Simulation summary

formula; symmetry; case; method; remark; result
double perovskite Sr2NdTaO6; -; substitutional N on the O site, lattice site 4e (0.37, 0.27, 0.56), growth environment where the defect forms most readily; r2SCAN with HSE06 band edges; -; formation energy with Fermi level in mid gap 1.78 eV
Y3AgO6; P-1; (001) surface, ending in half a plane of Ag over O; r2SCAN; -; "filled surface states above valence top 0.64 eV; tensile surface stress averaged over directions -0.3 N/m"
ordered CdSn0.5Ge0.5P2; I-4, no. 82; H at an interstitial site, optimal growth conditions for forming the defect; r2SCAN with HSE06 band edges; further charges may be stable; "formation energy with Fermi level at valence band top (charge +1) 0.55 eV; formation energy with Fermi level at valence band top (charge -1) 3.17 eV"
orthorhombic-I hafnium oxide; Pbca, no. 61; O vacancy, Wyckoff position 8c at (0.0, 0.02, 0.74); r2SCAN with HSE06 band edges; further charges may be stable; "transition level above valence band (-1/-2) 5.66 eV; transition level below conduction band (-1/-2) 0.31 eV"
Ag2GeO3; P212121; interstitial H, in equilibrium with the phases into which the crystal would decompose; r2SCAN with HSE06 band edges; -; "formation energy with Fermi level at valence band top (charge +1) 0.00 eV; formation energy with Fermi level at valence band top (charge 0) 1.22 eV"
C10H18MnN2O8; P21/c; (010) surface, ending in 2 H (out of 3 H) over CH (out of CH2O), H, HN, CH, HO (out of CH2O), CO, H (out of 3 H) and CO2, from the bulk band edges; r2SCAN+rVV10; -; electron affinity 1.38 eV
θ-alumina; -; interstitial K (K_i) diffusion, +1 charge state; r2SCAN; -; "migration barrier (along [0 1 0]) 0.74 eV; upper bound on the migration barrier (within the (0 0 1) plane) 3.02 eV; upper bound on the migration barrier (in all three dimensions) 3.27 eV"
BaCaMgAsP; Cmc21, no. 36; As vacancy; DD-RSH-CAM; further charges may be stable; "transition level above valence band (+3/+2) 0.01 eV; transition level below conduction band (+3/+2) 1.46 eV; transition level above valence band (+2/+1) 0.59 eV; transition level below conduction band (+2/+1) 0.88 eV; transition level above valence band (+1/0) 1.45 eV; transition level below conduction band (+1/0) 0.02 eV"
aluminum arsenide; -; vacancy-assisted diffusion of substitutional Sn on Al sites, -2 charge state; r2SCAN; -; "migration barrier (in all three dimensions) 1.97 eV; top of the highest hop in which the guest moves 1.75 eV"
LiCa2C3H; P4/mbm, no. 127; (110) facet, half a layer of Li2H2 termination above Ca; r2SCAN; -; "outer atoms move out from slab middle (Li) 0.16 Å; outer atoms move out from slab middle (H) 0.23 Å"
Ba2MgAs2; Cmc21, no. 36; Ba vacancy, Wyckoff position 4a (0, 0.04, 0); r2SCAN+rVV10 with HSE06 band edges; -; "unpaired electrons (charge -1) 1; unpaired electrons (charge -2) 0.00"
RuP3O9; P-1, no. 2; -; r2SCAN; -; formation energy -2.01 eV per atom